DFT results

| Crystal | Symmetry | Functional | Interband ε2 (0.5 eV) | Interband ε2 (0.75 eV) | Interband ε2 (1 eV) | Interband ε2 (1.25 eV) | Interband ε2 (1.5 eV) | Interband ε2 (2 eV) |
|---|---|---|---|---|---|---|---|---|
| monoclinic La₄PCl₅ | C2/m | r2SCAN+rVV10 | 14 | 5.3 | 6.2 | 15 | 9.8 | 4.3 |